cubic Fe3Ga [Pm-3n], cobalt on the iron site (Co(Fe)), 1 in 24 | PET-OMat-S (machine-learned potential) | substitution energy -0.05 eV
Hf2ZrSnS8 [C2/m], sheet, 2 layers | HSE12 | calculated energy band gap 2.08 eV
Rh2CuAl8 [C2/m], (010) surface, 13.6 Å film | r2SCAN | γ_surf 1.09 J m⁻²
orthorhombic PbHg4Se5 [Imm2] | r2SCAN | formation enthalpy -0.28 eV/atom
tetragonal MgLa2InN [P4/mmm] | r2SCAN | unit-cell parameter a 5.166 Å | c-axis lattice parameter 4.504 Å
cubic YScInAl [F-43m] | PBEsol | bulk elastic modulus 71 GPa
Ti5As2S [Pbam], (100) surface, 10.2 Å film | HSE06 | calculated energy band gap 0.00 eV
tetragonal CrCo3 [P4/mmm], neutral antisite cobalt on the chromium sublattice (Co(Cr)), 32-atom cell | r2SCAN (remark: doubtful) | average outward movement of the atoms coordinating the defect site 0.024 Å | largest displacement of a host atom 0.065 Å
orthorhombic Au2Ag5Al [Pbam], neutral gold monovacancy (V(Au)), 32-atom cell, from the pure elements | HSE06 (remark: doubtful: it includes the strain energy of another functional's geometry) | formation energy 0.97 eV
monoclinic PdGeBi [C2/m] | optPBE-vdW | DOS near EF (about ±0.2 eV) 0.368 states/eV per atom
tetragonal MnPdAl2 [P4/mmm], neutral antisite aluminum on the manganese sublattice (Al(Mn)), 32-atom cell, from the pure elements | r2SCAN | formation energy 0.62 eV
tetragonal Hf4Ru3Ir [I4/mmm], (100) surface, 11.4 Å film | PBEsol | calculated energy band gap 0.00 eV